DFT results

Formula & Space group & Theory & Volume [Å³/atom] \\
\hline
SrMnF6 & R-3 & r²SCAN & 12.2 \\
Y2CoNi & I4_1md & r²SCAN & 20.7 \\